W3Al2Si4 (space group C2), (13-1) surface plane | DFT (r2SCAN) | surface energy: 2.20 J/m²
Mn5Ga (space group C2/m), (111) surface plane | DFT (r2SCAN) | surface energy: 1.68 J/m²
Nb5Se4 (space group I4/m), (110) surface plane | DFT (r2SCAN) | surface energy: 0.60 J/m²
Ca7SnTa12O38 (space group R3), (01-12) surface plane | DFT (r2SCAN) | surface energy: 0.93 J/m²
ScPt2In7 (space group I4/mmm), (101) surface plane | DFT (r2SCAN) | surface energy: 0.89 J/m²
Co7PtSi16 (space group Fm-3m), (110) surface plane, NM calculation | DFT (r2SCAN) | surface energy: 1.82 J/m²
Co2CrAl (space group Fm-3m), (331) surface | DFT (r2SCAN) | surface energy: 2.79 J/m²
Ba19Ga9N9 (space group C2/m), (100) surface | r²SCAN+rVV10 | surface energy: 0.54 J/m²
NbRhP (space group Pnma), (210) surface plane | DFT (r2SCAN) | surface energy: 1.70 J/m²
LaMg4Cu2 (space group P42/mnm), (221) surface | DFT (r2SCAN) | surface energy: 0.95 J/m²
Cu2InAlSe4 (space group I-4), (110) surface plane | r²SCAN+rVV10 | surface energy: 1.01 J/m²
SnH4 (space group C2/c), (111) surface plane | r²SCAN+rVV10 | surface energy: 0.09 J/m²
Ni2B (space group I4/mcm), (112) surface plane, NM calculation | DFT-PBEsol | surface energy: 2.68 J/m²
MnCo8 (space group I4/mmm), (100) surface plane | DFT (r2SCAN) | surface energy: 2.54 J/m²
C11b MoSi2, (110) surface plane | DFT (r2SCAN) | surface energy: 2.30 J/m²
cubic BaSnO3 (space group Pm-3m), (210) surface plane | DFT (r2SCAN) | surface energy: 1.41 J/m²
delafossite CuFeO2 (space group R-3m), (01-12) surface plane | r²SCAN+U | surface energy: 0.76 J/m²
Mg3Al4Mo(HPO4)4(PO4)4·8H2O (space group P1), (001) surface plane | DFT (r2SCAN) (remark: perhaps lowered by a distortion) | surface energy: 0.63 J/m²
LiAg26F27 (space group Fm-3m), (110) surface | DFT (r2SCAN) | surface energy: 0.49 J/m²
La2Te2S (space group Pnma), (100) surface plane | r²SCAN+rVV10 | surface energy: 0.68 J/m²
MnCoB (space group Fmmm), (110) surface | DFT (r2SCAN) | surface energy: 2.51 J/m²
Tb16IrP15 (space group Im-3m), (100) surface plane | DFT (r2SCAN) | surface energy: 0.82 J/m²
ZnAl2Se2S2 (space group C2), (10-1) surface plane | DFT (r2SCAN) | surface energy: 0.62 J/m²
Mg3Al4Ir(HPO4)4(PO4)4·8H2O (space group P1), (100) surface plane | DFT (r2SCAN) | surface energy: 0.58 J/m²